Formula	Symmetry	Case	Method	Remark	Result
La0.375Y0.625ScO3	Pnma, No. 62	statistically disordered mixed crystal	DFT (r2SCAN)	-	E_form -3.83 eV/atom
Ru3Sn7	Im-3m, No. 229	Ru–Sn exchange defect, charge: 0	DFT (r2SCAN)	-	ΔE for site exchange of a nearby atom pair 2.83 eV
Au2SnSrZn(101) surface	I-4m2, No. 119	Sr-terminated, with Sn beneath	DFT (r2SCAN)	-	E_vac − E_F 2.65 eV
B4Bi2O10Sr(01-1) surface	P-1, No. 2	O-terminated, with O and Bi beneath	DFT (r2SCAN)	-	vertical relaxation of surface oxygen (negative towards the centre of the slab) -0.08 Å
NdIrIn2	Cmcm	(100) surface, ending in NdIrIn2 over NdIrIn2	DFT (r2SCAN)	-	half the trace of the surface stress tensor (tensile positive) 1.5 N/m
AgSO3F	P21	interstitial F	r²SCAN with HSE06 band edges	further charges may be stable	(0/1-) CTL above the VBM 2.14 eV; (0/1-) CTL below the CBM 2.25 eV
hafnium zirconate (HfZrO4)	Pc, No. 7	W_{Hf}-Sr_{Hf}, an ordered alloy	DFT (r2SCAN)	the host may rearrange around Sr_Hf–W_Hf(+3); the host may rearrange around Sr_Hf–W_Hf(+2)	(3+/2+) CTL above the VBM -0.20 eV
monoclinic HfO2	P21/c	Ca on Hf's site next to Zr on Hf's site	hybrid DFT (HSE06)	the host may rearrange around Ca_Hf–Zr_Hf(0)	metastable (0/1-) CTL above the VBM 1.55 eV; metastable (0/1-) CTL below the CBM 4.14 eV
VNbB3	Cmcm, No. 63	statistically disordered mixed crystal	DFT (r2SCAN)	-	ΔH_mix 45.9 meV/atom; solid-solution interaction parameter W 0.459 eV per shared site; crystallographic density D_x 6.34 g/cm³; (V − V_Vegard)/V_Vegard 1.2 %
C14 Laves phase Re2Sc(10-11) surface	-	terminated by a half-occupied layer of Re, with ScRe beneath	DFT (r2SCAN)	-	surface energy σ 2.84 J/m2
CsYCdSe3	Cmcm	Zr on Y's site	hybrid DFT (HSE06)	-	(1+/0) CTL above the VBM 1.99 eV; (1+/0) CTL below the CBM 1.14 eV; (0/1-) CTL above the VBM 3.01 eV; (0/1-) CTL below the CBM 0.13 eV
Li4O5Se	C2/c, No. 15	Tm_{Li} defect, site 8f at 0.11 0.17 0.44, in the growth that favours it most	r²SCAN with HSE06 band edges	further charges may be stable	energy of defect formation with the Fermi level at the gap centre 3.60 eV
cobalt pyroborate (Co2B2O5)	P-1, No. 2	(10-2) face, O-terminated, with O and Co2B2O beneath, from the bulk band edges	r²SCAN+U	-	electron affinity 2.70 eV
Al5C3N	P63/mmc, No. 194	Ni_{Al} defect, site 4f at 1/3 2/3 0.05	hybrid DFT (HSE06)	-	(0/1-) CTL above the VBM 0.36 eV; (0/1-) CTL below the CBM 1.96 eV; (1-/2-) CTL above the VBM 1.37 eV; (1-/2-) CTL below the CBM 0.95 eV
F6Ga2Mn(010) surface	C2/c, No. 15	terminated by 2 F, with 2 F beneath	r²SCAN+U	-	position of filled surface states above the valence band edge 0.18 eV; half the trace of the surface stress tensor (tensile positive) 0.4 N/m
Mn13Si3(101) surface	P4mm, No. 99	Mn7Si-terminated, with Mn6Si2 beneath	DFT (r2SCAN)	-	E_vac − E_F 4.60 eV